W3MoSe2Te6 (space group P-6m2, No. 187), Te_Se×, 36-atom cell, μi = μi(pure element)
functional: r2SCAN+rVV10
energy of formation: 0.61 eV

KBr2Cl (space group Cm)
functional: GGA-PBEsol
a: 9.970 angstrom
unit cell dimension b: 4.765 angstrom
c-axis length: 6.239 angstrom

Zr3NiCu2Al3 (space group P31m, No. 157), Fe_Cu, 1 of 6 replaced
functional: mBEEF
electronic DOS in a window of about ±0.4 eV centered on the Fermi energy: 0.597 states/eV per atom

CuC3NH4I, Va_H× (site 4 of 4) in a sheet, periodic cell with 40 atoms
functional: GGA-PBEsol
total magnetization of the cell: 1 Bohr magnetons
largest local magnetic moment (spin contribution): 0.117 Bohr magnetons

Mg2ScSn3 (space group Cmmm), (010) surface, 7.1 Å film
functional: PET-OMat-S (machine-learned potential)
surface energy per unit area: 0.46 J m⁻²

FeCo3Ge (space group Cmcm, No. 63)
functional: HSE06
magnetization M: 1.56 μ_B/atom

BaCuCrTe3 (010) surface (space group P2_1/m, No. 11), 4.2-Å-thick slab
functional: r2SCAN+rVV10
remark: doubtful: it includes the strain energy of another functional's geometry
surface energy per unit area: 0.46 J m⁻²

NiCu2Al (space group R3m), (11-20) surface, 3.9 Å film
functional: HSE06
electronic DOS in a window of about ±0.2 eV centered on the Fermi energy: 0.385 states/eV per atom

SrAu3Ge (space group C2/m), neutral Sr interstitial, 30-atom cell
functional: vdW-DF3-opt1
remark: doubtful: the average over energy may be far from the value at the Fermi level itself, and can even change the other way
electronic DOS in a window of about ±0.4 eV centered on the Fermi energy: 0.377 states/eV per atom

Sc2Se3 (100) surface (space group P2_1/m, No. 11), 13.0-Å-thick slab
functional: HISS
calculated direct gap Eg,dir: 2.348 eV
experiment: bulk Sc2Se3 (Fddd): band gap 2.13 eV

Co2HfSi2 (space group I4/mmm, No. 139), Sr_Hf, 1 of 5 replaced
functional: r2SCAN+SOC
electronic DOS in a window of about ±0.4 eV centered on the Fermi energy: 0.484 states/eV per atom

Nb5Mo7Pt2Al2 (space group Pm, No. 6), Mo_Al× (next to 7 Mo and 5 Nb), periodic cell with 32 atoms
functional: r²SCAN
average nearest-neighbor outward relaxation at the defect site: 0.012 angstrom
largest displacement of a host atom: 0.034 angstrom

BaBiSbO4 (space group C2/m)
functional: PBEsol+D3
directional harmonic mean hole mass ⟨1/mh*⟩⁻¹: 1.300 m_0

Sc2Se (space group P-3m1, No. 164)
functional: vdW-DF3-opt2
electronic DOS in a window of about ±0.4 eV centered on the Fermi energy: 1.166 states/eV per atom

In5Ga3Se8 (space group Pm, No. 6)
functional: r2SCAN+D3(BJ)
calculated largest gap near EF: 0.871 eV
calculated E_LUMO − E_HOMO: 0.871 eV

chalcopyrite CuBSe2 (110) surface, 9.3-Å-thick slab
functional: r2SCAN+D3(BJ)-ATM
E_vac − E_VBM: 5.26 eV

Pt3PdS8 (space group R-3m, No. 166), freestanding sheet, 2-layer-thick film
functional: HLE17
E_vac − E_CBM: 6.62 eV

La3Cu4P4 (space group Immm, No. 71), Va_Cu× (4-fold site), periodic cell with 33 atoms
functional: r²SCAN
average nearest-neighbor outward relaxation at the defect site: 0.044 angstrom
largest displacement of a host atom: 0.133 angstrom

BaW4O12 (space group Im-3m, No. 229)
functional: HSE06
electronic DOS in a window of about ±0.4 eV centered on the Fermi energy: 0.142 states/eV per atom

W2TiSiC4 (space group P3m1, No. 156)
functional: HSEsol
remark: doubtful: the average over energy may be far from the value at the Fermi level itself, and can even change the other way
electronic DOS in a window of about ±0.4 eV centered on the Fermi energy: 0.310 states/eV per atom

C14 Laves phase CaCd2, W_Ca, 1 of 12 replaced
functional: GGA-PBEsol
energy of substitution: 5.07 eV

W2Mo2STe7 (space group P3m1, No. 156), Sn_W (next to 6 Te), 1 of 6 replaced
functional: r2SCAN+rVV10
a: 3.535 angstrom
c-axis length: 27.90 angstrom
average bond length at the dopant site (6 nearest neighbors): 2.924 angstrom
change in average atomic volume: 2.323 %

CaCo2Si2N (space group I4/mmm, No. 139), P_N, 1 of 5 replaced
functional: optPBE-vdW
remark: doubtful: it includes the strain energy of another functional's geometry
energy of substitution: 2.40 eV

Sn4S3Se2Te3 (space group Cm, No. 8), Fe_Sn (next to 3 S, 2 Se and 1 Te), 1 of 8 replaced
functional: HISS
total magnetization of the cell: 0.595 Bohr magnetons
largest local magnetic moment (spin contribution): 1.508 Bohr magnetons

ScAu3 (100) surface (space group Pmmn, No. 59), 7.2-Å-thick slab
functional: WC
electronic DOS in a window of about ±0.2 eV centered on the Fermi energy: 0.357 states/eV per atom

RuCoAl2 (space group Pmm2), neutral Al vacancy (next to 6 Al, 2 Co and 6 Ru), 24-atom cell
functional: r²SCAN
average nearest-neighbor outward relaxation at the defect site: -0.027 angstrom
largest displacement of a host atom: 0.094 angstrom

LaCoPdP2 (space group P4/nmm), (110) surface, 4.1 Å film
functional: HSE06
remark: doubtful: it includes the strain energy of another functional's geometry
surface energy per unit area: 1.28 J m⁻²

La2Nb25C27 (space group R-3m, No. 166), two solute atoms far from each other
functional: r²SCAN
electronic DOS in a window of about ±0.4 eV centered on the Fermi energy: 0.346 states/eV per atom

Ta2Co (space group I4/mcm, No. 140)
functional: r²SCAN
electronic DOS in a window of about ±0.4 eV centered on the Fermi energy: 0.870 states/eV per atom

FeCo4 (0001) surface (space group R-3m, No. 166), 4.0-Å-thick slab
functional: GGA-PBEsol
E_vac − EF: 4.64 eV

La5Ga4Al (101) surface (space group P4/mmm, No. 123), 3.6-Å-thick slab
functional: HSE06
E_vac − EF: 3.02 eV

Mg4IrCu (space group I422, No. 97), Ag_Mg, 1 of 32 replaced
functional: HSE06
electronic DOS in a window of about ±0.4 eV centered on the Fermi energy: 0.204 states/eV per atom